Computed values

Formula & Space group & Functional & Remark & Result \\
\hline
BaYb$_2$Se$_4$ & Pnma & HSE06 hybrid DFT & - & calculated direct gap E$_g$^dir 1.31 eV \\
Li$_2$CaSnF$_8$ & I-4 & r²SCAN shifted to the HSE06 gap & - & long-wavelength refractive index 1.47; optical dielectric constant 2.16; real refractive index (589 nm) 1.48; long-wavelength Δn 0.011; refractive-index anisotropy at 589 nm 0.012; Abbe value 89 \\
C$_{16}$H$_6$CuN$_8$ & P-1 & r²SCAN+rVV10 & - & interband imaginary permittivity ε″ at 3 eV 0.00; interband imaginary permittivity ε″ at 5 eV 2.9 \\
HfCo$_4$B$_4$ & P4$_2$/n & r2SCAN meta-GGA & - & shortest B–B distance 1.77 angstrom; shortest Co–B bond length 1.99 angstrom; shortest Hf–B bond length 2.74 angstrom \\
ThCoBi & F-43m & r2SCAN meta-GGA & - & E_above_hull 61 meV/atom; energy of cohesion 4.76 eV atom⁻¹; mass density 11.56 g/cm3; E$_{form}$ (SOC) -0.413 eV atom⁻¹ \\
Nb$_2$Po$_4$OCl$_{10}$ & P-1 & r²SCAN+rVV10 & - & ΔE$_f$ -1.28 eV atom⁻¹ \\
Cu$_2$Fe$_3$PdO$_8$ & R-3m & r²SCAN+U & - & shortest Cu–O bond length 2.00 angstrom; shortest Fe–O bond length 2.01 angstrom; shortest Pd–O bond length 2.03 angstrom \\
U2PN2 & P-3m1 & r2SCAN meta-GGA & - & real part of the dielectric constant at a wavelength of 633 nm 15; imaginary part of the dielectric function at 633 nm 6.1 \\
Pd$_6$AuAl$_2$ & C2/m & r2SCAN meta-GGA & - & palladium 4d density of states at the Fermi energy per eV per palladium atom 0.27; gold 5d density of states at the Fermi energy per eV per gold atom 0.096; aluminum 3p density of states at the Fermi energy per eV per aluminum atom 0.30 \\
TaCuAl & Amm2 & r2SCAN meta-GGA & - & real part of the dielectric constant at a wavelength of 633 nm -3.4; imaginary part of the dielectric function at 633 nm 21 \\
LaMgRh & Pnma & r2SCAN meta-GGA & - & La 5d PDOS per atom integrated over occupied states 2.4; band center ε_5d − E$_F$ of occupied La states -2.18 eV; La 4f PDOS per atom integrated over occupied states 0.2; band center ε_4f − E$_F$ of occupied La states -1.75 eV; Rh 4d PDOS per atom integrated over occupied states 8.6; band center ε_4d − E$_F$ of occupied Rh states -2.27 eV \\
AgGaSiSe$_4$ & I-4 & r²SCAN+rVV10 & - & m$_e$* (∥ ab) 0.21 m_0; m$_e$* along c 0.31 m_0 \\
La$_3$AuZn$_2$ & P4/mmm & r2SCAN meta-GGA & - & total DOS at the Fermi energy calculated with SOC 0.77 per eV per atom \\
Mo$_2$CoRh$_5$ & Amm2 & r2SCAN meta-GGA & - & G 134 GPa; Young's modulus of elasticity 346 GPa; Poisson's ratio ν 0.29; mass density 11.6 g/cm3; B 278 GPa; universal anisotropy index A^U 0.11 \\
lithium pyrosilicate & P-42$_1$m & r2SCAN meta-GGA & - & energy separation ΔE to the next valence band 0.00 eV \\
Zr$_3$TiCo$_3$ & C2/m & r2SCAN meta-GGA & metallic, and in good metals electrons carry most of the heat & Pugh ratio (K/G) 3.33; speed of longitudinal sound waves 5.06 km/s; transverse elastic wave velocity v$_t$ 2.34 km/s; v$_m$ 2.64 km/s; θ$_{Debye}$ 309 K; lower limit of lattice thermal conductivity 0.84 W/(m·K) \\